## trigonal Mg2K2Si2O7 (P-31m, #162)
r2SCAN results
rms displacement at 298 K (O, c): 0.074 Å
rms displacement at 298 K (O, perpendicular to c): 0.075 Å

## rhombohedral cesium strontium iodide Cs4SrI6 (R-3c, #167)
r²SCAN+rVV10 results
rms displacement at 298 K (Cs, c): 0.183 Å
rms displacement at 298 K (Cs, perpendicular to c): 0.199 Å
rms displacement at 298 K (Sr, c): 0.144 Å
rms displacement at 298 K (Sr, perpendicular to c): 0.152 Å
rms displacement at 298 K (I, c): 0.178 Å
rms displacement at 298 K (I, perpendicular to c): 0.181 Å

## tetragonal copper indium aluminum selenide Cu2InAlSe4 (I-4, #82)
r2SCAN results
rms displacement at 298 K (Se, c): 0.101 Å
rms displacement at 298 K (Se, perpendicular to c): 0.100 Å

## orthorhombic lithium chromium chloride LiCrCl4 (Imma, #74)
r²SCAN+U results
rms displacement at 298 K (Cl, a): 0.115 Å
rms displacement at 298 K (Cl, b): 0.131 Å
rms displacement at 298 K (Cl, c): 0.130 Å

## rhombohedral sodium scandium sulfide NaScS2 (R-3m, #166)
r2SCAN results
rms displacement at 298 K (Na, c): 0.114 Å
rms displacement at 298 K (Na, perpendicular to c): 0.125 Å
rms displacement at 298 K (Sc, c): 0.094 Å
rms displacement at 298 K (Sc, perpendicular to c): 0.081 Å
rms displacement at 298 K (S, c): 0.087 Å
rms displacement at 298 K (S, perpendicular to c): 0.083 Å

## Ba2Bi2O5 (P21/c)
r2SCAN results
rms displacement at 298 K (Ba, a): 0.109 Å
rms displacement at 298 K (Ba, b): 0.090 Å
rms displacement at 298 K (Ba, c): 0.119 Å
rms displacement at 298 K (Bi, a): 0.088 Å
rms displacement at 298 K (Bi, b): 0.091 Å
rms displacement at 298 K (Bi, c): 0.094 Å

## monoclinic SrCl2·2H2O (C2/c, #15)
r²SCAN+rVV10 results
rms displacement at 298 K (Sr, a): 0.199 Å
rms displacement at 298 K (Sr, b): 0.111 Å
rms displacement at 298 K (Sr, c): 0.110 Å
rms displacement at 298 K (O, a): 0.161 Å
rms displacement at 298 K (O, b): 0.132 Å
rms displacement at 298 K (O, c): 0.154 Å

## C4H12O14P2Zn (P-1)
r²SCAN+rVV10 results
rms displacement at 298 K (O, a): 0.148 Å
rms displacement at 298 K (O, b): 0.134 Å
rms displacement at 298 K (O, c): 0.157 Å

## orthorhombic silver scandium tin selenide AgScSnSe4 (Imma, #74)
r²SCAN+rVV10 results
rms displacement at 298 K (Sn, a): 0.129 Å
rms displacement at 298 K (Sn, b): 0.107 Å
rms displacement at 298 K (Sn, c): 0.117 Å
rms displacement at 298 K (Se, a): 0.119 Å
rms displacement at 298 K (Se, b): 0.110 Å
rms displacement at 298 K (Se, c): 0.115 Å

## ScGa(BO3)2 (R-3)
r2SCAN results
rms displacement at 298 K (Sc, c): 0.062 Å
rms displacement at 298 K (Sc, perpendicular to c): 0.065 Å
rms displacement at 298 K (Ga, c): 0.063 Å
rms displacement at 298 K (Ga, perpendicular to c): 0.058 Å
rms displacement at 298 K (B, c): 0.072 Å
rms displacement at 298 K (B, perpendicular to c): 0.061 Å

## monoclinic SrCo3P4O14 (P21/c, #14)
r²SCAN+U results
rms displacement at 298 K (P, a): 0.067 Å
rms displacement at 298 K (P, b): 0.071 Å
rms displacement at 298 K (P, c): 0.064 Å
rms displacement at 298 K (O, a): 0.088 Å
rms displacement at 298 K (O, b): 0.089 Å
rms displacement at 298 K (O, c): 0.087 Å

## orthorhombic CdNaPO4 (Pnma, #62)
r2SCAN results
rms displacement at 298 K (P, a): 0.076 Å
rms displacement at 298 K (P, b): 0.077 Å
rms displacement at 298 K (P, c): 0.071 Å
rms displacement at 298 K (O, a): 0.101 Å
rms displacement at 298 K (O, b): 0.101 Å
rms displacement at 298 K (O, c): 0.091 Å

## monoclinic Al3O4F (Cc, #9)
r2SCAN results
rms displacement at 298 K (Al, a): 0.059 Å
rms displacement at 298 K (Al, b): 0.055 Å
rms displacement at 298 K (Al, c): 0.057 Å
rms displacement at 298 K (O, a): 0.064 Å
rms displacement at 298 K (O, b): 0.059 Å
rms displacement at 298 K (O, c): 0.059 Å

## ZrFe4Si2 (Pnnm)
r2SCAN results
rms displacement at 298 K (Zr, a): 0.076 Å
rms displacement at 298 K (Zr, b): 0.066 Å
rms displacement at 298 K (Zr, c): 0.076 Å
rms displacement at 298 K (Fe, a): 0.069 Å
rms displacement at 298 K (Fe, b): 0.070 Å
rms displacement at 298 K (Fe, c): 0.062 Å

## tetragonal gold indium telluride AuInTe2 (I-42m, #121)
r²SCAN+rVV10 results
rms displacement at 298 K (Au, c): 0.155 Å
rms displacement at 298 K (Au, perpendicular to c): 0.166 Å
rms displacement at 298 K (In, c): 0.179 Å
rms displacement at 298 K (In, perpendicular to c): 0.149 Å
rms displacement at 298 K (Te, c): 0.160 Å
rms displacement at 298 K (Te, perpendicular to c): 0.146 Å

## SrZnAsO (P-3m1)
r2SCAN results
rms displacement at 298 K (Sr, c): 0.082 Å
rms displacement at 298 K (Sr, perpendicular to c): 0.088 Å
rms displacement at 298 K (Zn, c): 0.091 Å
rms displacement at 298 K (Zn, perpendicular to c): 0.096 Å
rms displacement at 298 K (As, c): 0.081 Å
rms displacement at 298 K (As, perpendicular to c): 0.089 Å